| compound | symmetry | method | net magnetization [μB per atom] |
|---|---|---|---|
| KBeVO4 | I-4 | r2SCAN meta-GGA | 0.00 |
| ZrGeSi | I4_1/amd | r2SCAN meta-GGA | 0.00 |